First-principles data

InAlTe2 in R3m, (11-20) surface, 4.1 Å film by BEEF-vdW → calculated band gap 0.82 eV
intermetallic Fe9Al2Ga in Immm by PBEsol → mixing energy relative to Fe3Ga and Fe3Al in the Fm-3m structure -1.502 meV per atom, ν (Hill average) 0.313, longitudinal sound speed in the polycrystalline material 6.319 km/s, S-wave velocity of the polycrystalline material 3.295 km/s, Debye temperature from elastic constants 488.4 K
intermetallic TiFe2Rh, (110)-oriented slab, about 8 Å thick, with osmium in place of the outermost iron by BLYP → work function Φ 4.14 eV
Ni7Al in Fm-3m, neutral B interstitial, 32-atom cell, Al-rich by r2SCAN (remark: doubtful: the cell's symmetry or starting geometry may have kept it from a lower structure) → formation enthalpy 0.62 eV
(10-10)-oriented intermetallic MgYPd surface in P-62m, 12.8 Å thick film by r2SCAN → D(E) averaged from about 0.2 eV below to about 0.2 eV above EF 0.822 states/eV per atom
(010)-oriented SnSi6C surface in Cm, 5.5 Å thick film by r2SCAN → surface energy γ 1.13 J/m2
(110)-oriented intermetallic SrMg2Au surface in Cmcm, 4.1 Å thick film by HSE06 → calculated band gap 0.00 eV
ordered In0.25Al0.75Sb in R3m by HSE06 → calculated largest energy gap near the Fermi level 1.461 eV, calculated energy gap between occupied and unoccupied states 1.461 eV
In4As3Sb in Pmm2, neutral In vacancy (next to 3 As and 1 Sb), 32-atom cell, from the pure elements by SevenNet-l3i5 (machine-learned potential) → formation enthalpy 1.34 eV
niobium tungsten molybdenum selenide NbWMo2Se8 in Imm2, neutral molybdenum-on-selenium antisite defect (Mo_Se) (site 4 of 4), 24-atom host supercell by r2SCAN → D(E) averaged from about 0.4 eV below to about 0.4 eV above EF 0.144 states/eV per atom
ordered TiV2Mo0.5W0.5Si2 in Cm by r²SCAN+SOC (remark: doubtful: it includes the strain energy of another functional's geometry) → E_f -0.25 eV/atom
intermetallic Pd4Au3 in Immm by PBEsol → D(E) averaged from about 0.2 eV below to about 0.2 eV above EF 1.145 states/eV per atom